Calculated properties

- rhombohedral KSnF$_3$ (R3c): PBEsol maximum piezoelectric energy-harvesting FOM (e$_{31}$,f)²/(ε_0ε_r) 12.5 GPa
- tetragonal BaBiBr (P4/nmm): r2SCAN ρ$_{calc}$ 6.58 g/cm³, energy relative to competing phases 11 meV per atom, energy of cohesion 3.57 eV atom⁻¹, density of states at the Fermi energy 0.09 per eV per atom
- tetragonal Pt$_2$H (P$\bar{4}$m2): r2SCAN+rVV10 volume 11.4 Å^3/atom
- monoclinic NaSi$_2$P$_5$ (Cm): r2SCAN+rVV10 E$_f$ -0.22 eV atom⁻¹